formula & symmetry & theory & remark & result \\
\hline
MnInAl & #131 & HSE & not the ground state; doubtful & C$_{44}$ 44.21 GPa; isotropic Poisson ratio (VRH) 0.240; longitudinal wave velocity of the polycrystalline aggregate 4.229 km s⁻¹; polycrystalline transverse sound velocity 2.474 km s⁻¹; Debye temperature from elastic constants 295.5 K \\
CoPt$_{3}$ & #139 & EAM (force field) & - & C$_{44}$ 103.7 GPa; isotropic Poisson ratio (VRH) 0.373; longitudinal wave velocity of the polycrystalline aggregate 4.518 km s⁻¹; polycrystalline transverse sound velocity 2.033 km s⁻¹; Debye temperature from elastic constants 283.6 K \\
SrAg$_{2}$Sn$_{3}$ & #191 & MACE-MPA-0 (machine-learned potential) & - & C$_{44}$ 6.16 GPa; isotropic Poisson ratio (VRH) 0.383; longitudinal wave velocity of the polycrystalline aggregate 2.877 km s⁻¹; polycrystalline transverse sound velocity 1.252 km s⁻¹; Debye temperature from elastic constants 140.2 K \\
PbSi$_{7}$C$_{8}$ & #115 & PET-OMAD-S+D3(BJ) (machine-learned potential) & - & C$_{44}$ 204.2 GPa; isotropic Poisson ratio (VRH) 0.192; longitudinal wave velocity of the polycrystalline aggregate 9.299 km s⁻¹; polycrystalline transverse sound velocity 5.743 km s⁻¹; Debye temperature from elastic constants 849.4 K \\
Mg$_{4}$PdAl & #97 & PET-OMAD-S (machine-learned potential) & - & C$_{44}$ 29.35 GPa; isotropic Poisson ratio (VRH) 0.339 \\
LaRuBiO$_{6}$ & #149 & MACE-MPA-0 (machine-learned potential) & - & C$_{44}$ 38.39 GPa; isotropic Poisson ratio (VRH) 0.359; longitudinal wave velocity of the polycrystalline aggregate 4.769 km s⁻¹; polycrystalline transverse sound velocity 2.239 km s⁻¹; Debye temperature from elastic constants 303.3 K \\
AuNi$_{7}$ & #225 & GGA-PBEsol & - & C$_{44}$ 128.0 GPa; maximum local spin moment 0.688 μ_B; isotropic Poisson ratio (VRH) 0.315; longitudinal wave velocity of the polycrystalline aggregate 5.539 km s⁻¹; polycrystalline transverse sound velocity 2.876 km s⁻¹; Debye temperature from elastic constants 427.3 K \\
Pb$_{3}$ZnSnTe$_{5}$ & #160 & PET-OMAD-S (machine-learned potential) & - & C$_{44}$ 21.30 GPa; isotropic Poisson ratio (VRH) 0.399 \\
CaB$_{2}$SiO$_{6}$ & #148 & MACE-MPA-0 (machine-learned potential) & - & C$_{44}$ 47.26 GPa; isotropic Poisson ratio (VRH) 0.268; longitudinal wave velocity of the polycrystalline aggregate 8.771 km s⁻¹; polycrystalline transverse sound velocity 4.936 km s⁻¹; Debye temperature from elastic constants 766.9 K \\
CoPt$_{2}$Pd$_{2}$ & #107 & EAM (force field) & - & C$_{44}$ 90.31 GPa; isotropic Poisson ratio (VRH) 0.377; longitudinal wave velocity of the polycrystalline aggregate 4.643 km s⁻¹; polycrystalline transverse sound velocity 2.062 km s⁻¹; Debye temperature from elastic constants 287.1 K \\
AgLaCuGa$_{2}$ & #119 & MACE-MPA-0 (machine-learned potential) & - & C$_{44}$ 30.06 GPa; isotropic Poisson ratio (VRH) 0.342; longitudinal wave velocity of the polycrystalline aggregate 3.745 km s⁻¹; polycrystalline transverse sound velocity 1.833 km s⁻¹; Debye temperature from elastic constants 224.6 K \\
TiMoN & #129 & PET-OMat-S (machine-learned potential) & - & C$_{44}$ 104.4 GPa; isotropic Poisson ratio (VRH) 0.285; longitudinal wave velocity of the polycrystalline aggregate 7.401 km s⁻¹; polycrystalline transverse sound velocity 4.057 km s⁻¹; Debye temperature from elastic constants 588.6 K \\
Sc$_{4}$InC$_{2}$S & #187 & PET-MAD-S 1.6 (machine-learned potential) & - & C$_{44}$ 56.89 GPa; isotropic Poisson ratio (VRH) 0.195; longitudinal wave velocity of the polycrystalline aggregate 6.399 km s⁻¹; polycrystalline transverse sound velocity 3.939 km s⁻¹; Debye temperature from elastic constants 503.6 K \\
V$_{2}$Nb$_{2}$CN$_{3}$ & #99 & PET-OMAD-S (machine-learned potential) & - & C$_{44}$ 76.65 GPa; isotropic Poisson ratio (VRH) 0.309; longitudinal wave velocity of the polycrystalline aggregate 7.962 km s⁻¹; polycrystalline transverse sound velocity 4.182 km s⁻¹; Debye temperature from elastic constants 652.5 K \\
KRb2TeF & No. 123 & SevenNet-l3i5 (machine-learned potential) & - & C$_{44}$ 9.86 GPa; isotropic Poisson ratio (VRH) 0.303; longitudinal wave velocity of the polycrystalline aggregate 2.979 km s⁻¹; polycrystalline transverse sound velocity 1.582 km s⁻¹; Debye temperature from elastic constants 163.4 K \\
Mg$_{4}$TeSe$_{3}$ & #186 & PET-OMat-S (machine-learned potential) & - & C$_{44}$ 14.03 GPa; max. Γ phonon freq. (computed cell) 286.7 cm-1; ΔE$_{mix}$ vs. P63mc MgTe and P63mc MgSe 9.078 meV atom⁻¹; isotropic Poisson ratio (VRH) 0.341; longitudinal wave velocity of the polycrystalline aggregate 4.275 km s⁻¹; polycrystalline transverse sound velocity 2.102 km s⁻¹ \\